Calculated properties

crystal & symmetry & functional & remark & magnetic moment [Bohr magnetons per atom] \\
\hline
cubic Rh3BeCd & Pm-3m & r2SCAN meta-GGA & - & 0.00 \\
glaserite-type K3ScV2O8 & - & DFT (PBEsol) & - & 0.00 \\
tetragonal LaBi2O4Br & P4/mmm & r2SCAN meta-GGA & - & 0.00 \\
Pt2HfSn & P63/mmc & r2SCAN meta-GGA & - & 0.00 \\
TlAl2PS6 & I422 & r2SCAN meta-GGA & - & 0.00 \\
In2TiOBr4 & P4mm & r2SCAN meta-GGA & - & 0.00 \\
tetragonal LaFeGe3 & I4mm & DFT (PBE) & - & 0.00 \\
orthorhombic LiPbVO4 & Fdd2 & r2SCAN meta-GGA & - & 0.00 \\
cubic MnGeO3 (manganese metagermanate) & Im-3 & r2SCAN meta-GGA & the magnetic order is undecided & 0.50 \\
cubic AuCd2 & Fm-3m & r2SCAN meta-GGA & - & 0.00 \\
cubic NaAg2RhF6 & Fm-3m & r2SCAN meta-GGA & - & 0.00 \\
scheelite-type lithium gadolinium fluoride & - & r2SCAN+rVV10 & - & 0.00 \\
monoclinic I2O3 (diiodine trioxide) & C2 & r2SCAN+rVV10 & - & 0.00 \\
hexagonal Th2OsSi3 & P6/mmm & r2SCAN meta-GGA & - & 0.00 \\
monoclinic LaTaO4 (lanthanum tantalate) & C2/c & r2SCAN meta-GGA & - & 0.00 \\
LuAgS2 & I41md & r2SCAN meta-GGA & - & 0.00 \\
monoclinic CaCoO3 & P21/c & r2SCAN+U & - & 0.60 \\
monoclinic RaMnO2 & P21/c & r2SCAN+U & - & 0.00 \\
KRu(PO4)2 & C2/m & r2SCAN meta-GGA & - & 0.00 \\
orthorhombic Sr2NiH2O2 & Fmmm & r2SCAN meta-GGA & - & 0.00 \\
cubic CuS2 (copper disulfide) & Pa-3 & r2SCAN meta-GGA & - & 0.00 \\
tetragonal SnO (tin monoxide) & I41/a & DFT (PBE) & - & 0.00 \\
cubic LuOCl (lutetium oxychloride) & P213 & r2SCAN+rVV10 & - & 0.00 \\
hexagonal CsNbTe3 & P63mc & r2SCAN meta-GGA & - & 0.00 \\